Computed values

1. Ba15CaZr4Ti12O48 [R3m]: HSE06 enthalpy of formation -3.27 eV atom⁻¹
2. Pt3Ge2 [Pnma, No. 62]: r2SCAN enthalpy of formation -0.44 eV atom⁻¹
3. Cu2HgSnSe2S2 [C2, No. 5]: r2SCAN+rVV10 enthalpy of formation -0.35 eV atom⁻¹
4. Sr4SnN4 [P-1]: r2SCAN+rVV10 enthalpy of formation -0.76 eV atom⁻¹
5. Ti8NiZn3 [P4/mmm, No. 123]: r2SCAN enthalpy of formation -0.21 eV atom⁻¹
6. BaBAsO5 [P3121, No. 152]: r2SCAN enthalpy of formation -2.40 eV atom⁻¹
7. Sn3Te [P4/mmm, No. 123]: r2SCAN+rVV10 enthalpy of formation -0.07 eV atom⁻¹
8. SrRh2P2 [I4/mmm]: r2SCAN enthalpy of formation -1.05 eV atom⁻¹
9. Y2AgS [Cmcm, No. 63]: r2SCAN+rVV10 enthalpy of formation -1.31 eV atom⁻¹
10. 3R-tantalum(IV) sulfide: vdW-DF3-opt2 enthalpy of formation -1.14 eV atom⁻¹ [measured: TaS2 (hexagonal): formation enthalpy -354 kJ/mol, or -1.223 eV/atom (298 K)]
11. LaAg(CO3)2 [Pmc21]: HSE06 enthalpy of formation -1.89 eV atom⁻¹
12. pyrite-type magnesium ditelluride: HSE06 enthalpy of formation -0.72 eV atom⁻¹
13. K2ZrSi2O7 [P21/c, No. 14]: r2SCAN enthalpy of formation -3.05 eV atom⁻¹
14. Cu4Zn3Ga2 [P4/mmm]: r2SCAN enthalpy of formation -0.10 eV atom⁻¹
15. C2N2 [Pbca]: r2SCAN enthalpy of formation 0.73 eV atom⁻¹
16. pseudowollastonite-type strontium germanate [C2/c, No. 15]: r2SCAN enthalpy of formation -2.52 eV atom⁻¹
17. Dy2Cd3 [Cmcm, No. 63]: r2SCAN enthalpy of formation -0.35 eV atom⁻¹
18. TaW2Si6 [C222, No. 21]: r2SCAN enthalpy of formation -0.31 eV atom⁻¹
19. Cs2Ge2S5 [C2/c, No. 15]: r2SCAN+rVV10 enthalpy of formation -0.95 eV atom⁻¹
20. RuPt7 [Fm-3m, No. 225]: r2SCAN enthalpy of formation 0.03 eV atom⁻¹
21. Zr3AlC [Cmcm]: PBEsol enthalpy of formation -0.63 eV atom⁻¹
22. Ni34Mn3O40 [I4/mmm, No. 139]: r2SCAN+U enthalpy of formation -1.31 eV atom⁻¹
23. Bi2Ge2S5 [P-3m1, No. 164]: r2SCAN+D4 enthalpy of formation -0.29 eV atom⁻¹
24. CuInSiTe4 [I-4, No. 82]: HSE06 enthalpy of formation -0.29 eV atom⁻¹